compound; space group; theory; energy of formation [eV/atom]
monoclinic Cu2CoNi; P2/m, no. 10; DFT-PBE; 0.1